- α-SiO2 (cristobalite) (101) functionalized with 4.9 NH2 groups per nm², etch step (*O)3SiF + HF(g) → (*O)2SiF2 + *OH (HF breaking the Si-O back bond, with a neighbouring group of the surface as the proton's relay), 1.63 nm² slab model: rev-vdW-DF2//r2SCAN+rVV10 (remark: r2SCAN+rVV10 missed its lab check on barriers; the surface is metastable, as it has a lower form) activation barrier (from the adsorbed state) 1.12 eV, transition-state energy (relative to the separated reactants) 0.48 eV, reverse barrier 0.75 eV